Calculated properties

Compound & Space group & System & Method & Result \\
\hline
magnesium zinc scandium oxide (MgZnSc$_4$O$_8$) & R3m & in the MgZnGa$_4$O$_8$ lattice & r2SCAN meta-GGA & mean distance to the nearest neighbour 1.934 Å; mean distance from the Sc site to its first shell of neighbours 2.003 Å \\
Rh$_3$Al intermetallic & P4/mbm & in the Pd$_3$Al lattice & DFT (PBEsol) & mean distance to the nearest neighbour 2.558 Å; mean distance from the Rh site to its first shell of neighbours 2.767 Å \\
indium gallium aluminum arsenide (In$_3$Ga$_3$AlAs$_7$) & R3m & in the In$_3$Ga$_3$AlSb$_7$ lattice & r2SCAN meta-GGA & mean distance to the nearest neighbour 2.685 Å; mean distance from the As site to its 4 nearest neighbours 2.740 Å \\
TaHfWMo intermetallic & F$\bar{4}$3m & in the TaNbWMo lattice & r2SCAN meta-GGA & mean distance to the nearest neighbour 2.793 Å; mean distance from the Hf site to its 8 nearest neighbours 2.793 Å \\
alpha-OPb & P4/nmm & uniaxial [100] strain of +1.6%, laterally clamped & r²SCAN+rVV10 & mean distance to the nearest neighbour 2.318 Å; shortest distance from O to its first shell of neighbours 2.318 Å; longest distance from O to its first shell of neighbours 2.329 Å \\
calcium magnesium nitride (Ca$_2$MgN$_2$) & C2/m & +1% biaxial strain in (001), no Poisson relaxation & HSE06 hybrid DFT & mean distance to the nearest neighbour 2.171 Å; shortest distance from Ca to its first shell of neighbours 2.338 Å; longest distance from Ca to its first shell of neighbours 3.074 Å \\
In2S3 & C2/m & on the lattice of Sc2S3 & r2SCAN meta-GGA & mean distance to the nearest neighbour 2.553 Å; mean distance from the In site to its 6 nearest neighbours 2.596 Å \\
CdI2-type S$_2$Si & - & sheared by +1.2% between the [11$\bar{2}$0] and [0001] axes & r²SCAN+rVV10 & mean distance to the nearest neighbour 2.303 Å; shortest distance from S to its first shell of neighbours 2.303 Å; longest distance from S to its first shell of neighbours 2.305 Å \\
HfNb$_2$ intermetallic & Cmmm & in the TaNb$_2$ lattice & r2SCAN meta-GGA & mean distance to the nearest neighbour 2.783 Å; mean distance from the Hf site to its 8 nearest neighbours 2.911 Å \\
scandium boride (Sc$_2$B) & R$\bar{3}$m & in the Y$_2$B lattice & DFT (PBEsol) & mean distance to the nearest neighbour 2.408 Å; mean distance from the Sc site to its 3 nearest neighbours 2.408 Å \\
WC-type SZr & P$\bar{6}$m2 & +2% biaxial strain in (10$\bar{1}$0), no Poisson relaxation & r2SCAN meta-GGA & mean distance to the nearest neighbour 2.671 Å; shortest distance from S to its first shell of neighbours 2.671 Å; longest distance from S to its first shell of neighbours 2.684 Å \\
ordered Sr$_{0.5}$Ba$_{0.5}$Br & R$\bar{3}$m & in the SrCaBr$_2$ lattice & r2SCAN meta-GGA & mean distance to the nearest neighbour 3.072 Å; mean distance from the Ba site to its 2 nearest neighbours 3.231 Å \\